When the CrGa (100) surface (Pnma, no. 62) is calculated with r2SCAN meta-GGA, the surface energy is 1.14 J/m².
When Ru3Ge2 (P4132, no. 213) is calculated with r2SCAN meta-GGA, the magnetic moment is 0.00 μB per atom.